HSE predicts that orthorhombic TiNiSi4 [F222, No. 22] has an E_f of -0.16 eV/atom. HSE gives tetragonal Fe3Pt4Si [I4/mmm, No. 139] an E_f of -0.58 eV/atom.